Simulation summary

At the r2SCAN level, Zr6NiSb2 in #189 shows a shear modulus μ of 67 GPa and a tensile modulus of 170 GPa. According to evGW0, In5As3Se3 in #25 has a calculated energy gap of 1.10 eV. According to r2SCAN+rVV10, NaSnN in #186 has a magnetic moment of 0.00 μB/atom. At the r2SCAN level, the (211) Mg2Pt surface in #140 shows an E_vac − E_F of 3.90 eV.